Calculated properties

GdPt2Si2 in No. 129, (1 0 0)-oriented surface, 8.3 Å thick film / DFT-HSE06 / total magnetic moment per atom 1.41 Bohr magnetons per atom
Fe8Si in No. 139, (1 0 0)-oriented surface, 10.9 Å thick film / rMS-RPBEl / total magnetic moment per atom 1.52 Bohr magnetons per atom